First-principles data

Ti5IrZn2 (I4/mmm)
functional: r2SCAN meta-GGA
G-modulus: 60.0 GPa
Young's modulus (Y): 158 GPa
Poisson's ratio ν: 0.32
density: 7.53 g/cc
bulk modulus under hydrostatic loading: 143 GPa
universal anisotropy index (5G_V/GR + KV/KR − 6): 0.71

BaTi6O12 (P-1)
functional: r²SCAN+U
G-modulus: 34.4 GPa
Young's modulus (Y): 94.4 GPa
Poisson's ratio ν: 0.37
density: 4.43 g/cc
bulk modulus under hydrostatic loading: 105 GPa
universal anisotropy index (5G_V/GR + KV/KR − 6): 16

nitratine (sodium nitrate) (R-3c)
functional: r2SCAN meta-GGA
G-modulus: 15.7 GPa
Young's modulus (Y): 40.6 GPa
Poisson's ratio ν: 0.29
density: 2.32 g/cc
bulk modulus under hydrostatic loading: 30.7 GPa
universal anisotropy index (5G_V/GR + KV/KR − 6): 2.4
observed: shear modulus 12 GPa (nitratine, single crystal, 298 K, isotropic average), density 2.26 g/cm³ (293 to 298 K), bulk modulus 26.2 GPa

AlIn2Y2 (C2/m)
functional: r2SCAN meta-GGA
G-modulus: 38.3 GPa
Young's modulus (Y): 96.6 GPa
Poisson's ratio ν: 0.26
density: 5.72 g/cc
bulk modulus under hydrostatic loading: 67.0 GPa
universal anisotropy index (5G_V/GR + KV/KR − 6): 0.76

Pt2BaP (I41/amd)
functional: r²SCAN+rVV10
G-modulus: 23.3 GPa
Young's modulus (Y): 64.6 GPa
Poisson's ratio ν: 0.39
density: 8.97 g/cc
bulk modulus under hydrostatic loading: 93.4 GPa
universal anisotropy index (5G_V/GR + KV/KR − 6): 4.5

Fe3MnN4 (I-42m)
functional: r2SCAN meta-GGA
G-modulus: 52.8 GPa
Young's modulus (Y): 143 GPa
Poisson's ratio ν: 0.35
density: 5.32 g/cc
bulk modulus under hydrostatic loading: 159 GPa
universal anisotropy index (5G_V/GR + KV/KR − 6): 0.65

Ga6(BO3)5F3 (P63/m)
functional: r2SCAN meta-GGA
G-modulus: 80.1 GPa
Young's modulus (Y): 204 GPa
Poisson's ratio ν: 0.28
density: 4.55 g/cc
bulk modulus under hydrostatic loading: 152 GPa
universal anisotropy index (5G_V/GR + KV/KR − 6): 0.20

Ni3Ag4Sb2O10 (C2/m)
functional: r²SCAN+U
G-modulus: 32.5 GPa
Young's modulus (Y): 89.7 GPa
Poisson's ratio ν: 0.38
density: 6.62 g/cc
bulk modulus under hydrostatic loading: 122 GPa
universal anisotropy index (5G_V/GR + KV/KR − 6): 13

Sc2TaFe (Imm2)
functional: r2SCAN meta-GGA
G-modulus: 57.8 GPa
Young's modulus (Y): 143 GPa
Poisson's ratio ν: 0.24
density: 7.36 g/cc
bulk modulus under hydrostatic loading: 90.8 GPa
universal anisotropy index (5G_V/GR + KV/KR − 6): 0.05

AlIn2Pt2PdTi3 (Amm2)
functional: r2SCAN meta-GGA
G-modulus: 66.2 GPa
Young's modulus (Y): 173 GPa
Poisson's ratio ν: 0.31
density: 9.82 g/cc
bulk modulus under hydrostatic loading: 148 GPa
universal anisotropy index (5G_V/GR + KV/KR − 6): 0.24

ytterbium(II) bromide (Pbcn)
functional: r²SCAN+rVV10
G-modulus: 11.2 GPa
Young's modulus (Y): 29.8 GPa
Poisson's ratio ν: 0.33
density: 5.81 g/cc
bulk modulus under hydrostatic loading: 29.8 GPa
universal anisotropy index (5G_V/GR + KV/KR − 6): 0.44

Na3GdC3O9 (Ama2)
functional: r2SCAN meta-GGA
G-modulus: 32.6 GPa
Young's modulus (Y): 84.5 GPa
Poisson's ratio ν: 0.29
density: 3.51 g/cc
bulk modulus under hydrostatic loading: 66.5 GPa
universal anisotropy index (5G_V/GR + KV/KR − 6): 0.50

AuNiSe4 (P2/m)
functional: r2SCAN meta-GGA
G-modulus: 27.8 GPa
Young's modulus (Y): 68.4 GPa
Poisson's ratio ν: 0.23
density: 7.34 g/cc
bulk modulus under hydrostatic loading: 38.8 GPa
universal anisotropy index (5G_V/GR + KV/KR − 6): 1.3

Ir2CeSi (I41/amd)
functional: r2SCAN meta-GGA
G-modulus: 68.3 GPa
Young's modulus (Y): 181 GPa
Poisson's ratio ν: 0.32
density: 12.5 g/cc
bulk modulus under hydrostatic loading: 169 GPa
universal anisotropy index (5G_V/GR + KV/KR − 6): 0.25

VAs3O9 (Cc)
functional: r²SCAN+U
G-modulus: 34.1 GPa
Young's modulus (Y): 83.4 GPa
Poisson's ratio ν: 0.22
density: 3.91 g/cc
bulk modulus under hydrostatic loading: 47.7 GPa
universal anisotropy index (5G_V/GR + KV/KR − 6): 0.45

Ca3Ge (Cmcm)
functional: r2SCAN meta-GGA
G-modulus: 18.3 GPa
Young's modulus (Y): 45.2 GPa
Poisson's ratio ν: 0.23
density: 2.43 g/cc
bulk modulus under hydrostatic loading: 27.2 GPa
universal anisotropy index (5G_V/GR + KV/KR − 6): 0.57